HSE06 (relaxed in HSE06) predicts that interstitial H in amorphous In-W oxide (In:W = 5:1) (mean over sites) (remark: a learned potential made the glass; not checked against measurements) has a relative energy of OH beside two trapped electrons with respect to the hydride (q = -1) of -0.82 eV.
LAK on r2SCAN geometries gives AlN (P63mc) with Se on 6.25% of the N sites (3.0×10²¹ cm⁻³) (periodic array of neutral dopants, at the undoped r2SCAN lattice, no spin-orbit coupling) (remark: not checked against measurements; the structure may be peculiar to so small a cell) a theoretical mean height above the valence band edge of the minority-spin impurity band in the forbidden gap of 0.19 eV, a theoretical lowest energy of the in-gap impurity band in the minority-spin channel with respect to the valence band edge of -0.26 eV, a theoretical in-gap IB maximum, E$_{max}$ − E$_v$ (minority spin) of 0.55 eV, an in-gap impurity band (IB) occupancy for minority spin of 100 %, a fraction of the minority-spin in-gap impurity band localized on Se of 34 % and an in-gap IB weight on the NN atoms of Se (minority spin, ↓) of 11 %.
r2SCAN on HSE06 geometries predicts that $\mathrm{Ca_{Si}}$ in 4H-silicon carbide (4H polytype, charge 0, spin 1, on the quasi-cubic site of Si, about Cs symmetry, nucleus: C with 4 Si at 1.87 to 1.90 Å, 2.76 Å from the atom with the most spin, mean of 2 alike) (remark: in a test radical the isotropic part was over 25% off the all-electron value) has an isotropic ¹³C hyperfine coupling constant of 10.0 MHz and an axial component b of the carbon-13 hyperfine tensor (A∥ = a + 2b) of 3.57 MHz.
RPBE//rev-vdW-DF2 predicts that the H$_2$O* + O* → 2 OH* reaction on ruthenium (10$\bar{1}$5) predosed to 8.9 O per nm² (lateral cell area: 1.35 nm²) (remark: not checked against measurements; the layer rearranges into a higher form than its reference, and a lower one may exist; the search may have missed a lower arrangement of the layer) has a reaction energy relative to isolated adsorbed species, without coadsorbate interactions of -0.20 eV.
transition-state theory on r2SCAN+rVV10 predicts that one H2O molecule in MgSiO$_3$ in the amorphous state (remark: not checked against measurements; a learned potential made the glass; for the intact gas, which may also react with the glass; uncertain by an order of magnitude or more; a real film may be far more permeable; in some cells a lower path may be missing, or one of the path's saddles is unconfirmed, so the barrier may be too low, or the gas reacts beyond the saddle, or the top is approximate, as no saddle converged) has a base-10 logarithm of the dilute-gas permeability P in mol/(m s Pa) at 200 °C, median across 5 cells of -29.6, a base-10 logarithm of the dilute-gas permeability P in mol/(m s Pa) at 400 °C, median across 5 cells of -25.5 and a base-10 logarithm of the dilute-gas permeability P in mol/(m s Pa) at 900 °C, median across 5 cells of -21.2.
HISS gives N substituting for O, with F added, near the a-Al$_2$O$_3$/a-InGaZnO$_4$ interface (at a depth of 6.5 Å in amorphous InGaZnO$_4$ from interface 1) (remark: one site in one model; includes a wider rearrangement of the stack; an unsure charge correction; its depth differs with its charge; the same calculation in HSE06 missed its lab check) a Fermi level above the amorphous InGaZnO$_4$ VBM at which charge states +6 and +4 have equal formation energy of 2.00 eV and a Fermi level above the amorphous InGaZnO$_4$ VBM at which charge states +4 and +2 have equal formation energy of 2.43 eV.
rev-vdW-DF2 predicts that an ordered monolayer of the alkyne C6H10 (R-C≡CH → RCC* + ½ H2, R = butyl) on adsorbate-free Au(111) surface (4.58 molecules/nm², 1 per cell) (remark: this kind of calculation missed its lab check; such tilts were far too large; without the herringbone reconstruction) has a chain tilt angle from the surface normal of 45 deg.
HSE06 predicts that $\mathrm{Ti_{W}}$ in 2H-tungsten diselenide (net spin moment: 0 μB for charge 0, 1 μB for charge -1) (remark: the spin is unsure) has a (1-/0) charge transition level above the VBM of 0.16 eV and a (1-/0) charge transition level below the CBM of 1.28 eV.